First-principles data

With PBE+D3, we obtain for an ordered Mg0.5Zn0.5O(11-20) slab (R-3m) (film 6.0 angstroms in thickness) (remark: doubtful: it includes the strain energy of another functional's geometry) a γ_surf of 2.23 J m⁻².

Calculations on a B27 titanium monosilicide(100) slab (film 9.8 angstroms in thickness) with DFT-PBE yield a γ_surf of 2.33 J m⁻².

With DFT-PBE, we obtain for an ordered In0.2Ga0.8As(11-20) slab (R3m) (film 4.1 angstroms in thickness) a γ_surf of 0.39 J m⁻².

Calculations on a PbCdSeTe(11-20) slab (R3m) (film 8.7 angstroms in thickness) with PET-MAD-S 1.6 (machine-learned potential) yield a γ_surf of 0.23 J m⁻².

Calculations on a RuMo(11-20) slab (R-3m) (film 8.3 angstroms in thickness) with DFT-PBEsol (remark: doubtful: it includes the strain energy of another functional's geometry) yield a γ_surf of 2.95 J m⁻².

Calculations on the (111) facet of copper (Cu) (film 16.8 angstroms in thickness) with MEAM (force field) yield a γ_surf of 1.17 J m⁻². Experiment gives Cu (Fm-3m) a mean surface energy of 1.72 J/m² (polycrystal).

Calculations on an orthorhombic zinc monoantimonide(010) slab (film 3.9 angstroms in thickness) with PET-OMat-S+D3(BJ) (machine-learned potential) yield a γ_surf of 0.53 J m⁻².

Calculations on the (11-20) surface of CdZnAsI (R3m) (8.9 Å film) with DFT-PBE (remark: doubtful: it includes the strain energy of another functional's geometry) yield a γ_surf of 0.12 J m⁻².

Calculations on a trigonal tellurium(10-11) slab (film 11.6 angstroms in thickness) with DFT-r2SCAN (remark: doubtful: it includes the strain energy of another functional's geometry) yield a γ_surf of 0.44 J m⁻².

With EAM (force field), we obtain for a β-nickel monoaluminide(110) slab (film 8.0 angstroms in thickness) a γ_surf of 1.88 J m⁻².

Calculations on a Ti2HfCN2(110) slab (I4/mmm) (film 8.8 angstroms in thickness) with DFT-PBE (remark: doubtful: it includes the strain energy of another functional's geometry) yield a γ_surf of 1.26 J m⁻².

Calculations on a hexagonal lanthanum oxide(0001) slab (film 6.2 angstroms in thickness) with DFT-PBEsol (remark: doubtful: it includes the strain energy of another functional's geometry) yield a γ_surf of 0.79 J m⁻².

Calculations on a NiVTe4(010) slab (P21/m) (film 7.2 angstroms in thickness) with DFT-PBE (remark: doubtful: it includes the strain energy of another functional's geometry) yield a γ_surf of 0.45 J m⁻².

Calculations on a monoclinic trinickel tetraselenide(110) slab (film 6.9 angstroms in thickness) with DFT-PBE yield a γ_surf of 0.37 J m⁻².

With PBEsol+D3, we obtain for a B2 potassium iodide(110) slab (film 9.2 angstroms in thickness) (remark: doubtful: it includes the strain energy of another functional's geometry) a γ_surf of 0.26 J m⁻². As measured, KI (Fm-3m) has a surface energy of 0.139 J/m² ((001) face, extrapolated to 0 K, cleavage or contact angle).

With DFT-PBEsol, we obtain for a Te8S(100) slab (C2) (film 3.7 angstroms in thickness) a γ_surf of 0.19 J m⁻².

With PBE+D3(BJ), we obtain for the (11-20) surface of SnCdTe2 (R-3m) (8.6 Å film) (remark: doubtful: it includes the strain energy of another functional's geometry) a γ_surf of 0.45 J m⁻².

Calculations on a TiTaSi4(110) slab (F222) (film 6.2 angstroms in thickness) with DFT-PBEsol yield a γ_surf of 2.75 J m⁻².

Calculations on the (110) surface of Ta2CuAl (Pmmm) (6.9 Å film) with DFT-PBEsol yield a γ_surf of 2.29 J m⁻².

Calculations on a HfNiSi2(100) slab (Pmn21) (film 5.7 angstroms in thickness) with vdW-DF (remark: doubtful: it includes the strain energy of another functional's geometry) yield a γ_surf of 1.19 J m⁻².

With DFT-PBE, we obtain for a CoNiGeSi(010) slab (P21/m) (film 9.7 angstroms in thickness) a γ_surf of 1.73 J m⁻².

With SevenNet-l3i5 (machine-learned potential), we obtain for the (110) surface of Cs2YAgF6 (Fm-3m) (10.0 Å film) a γ_surf of 0.24 J m⁻².

Calculations on the (100) surface of Cu2NiSn (Pmmn) (8.6 Å film) with MACE-MPA-0 (machine-learned potential) yield a γ_surf of 0.93 J m⁻².

With DFT-PBE, we obtain for a TaWN2(100) slab (Imm2) (film 5.8 angstroms in thickness) a γ_surf of 2.29 J m⁻².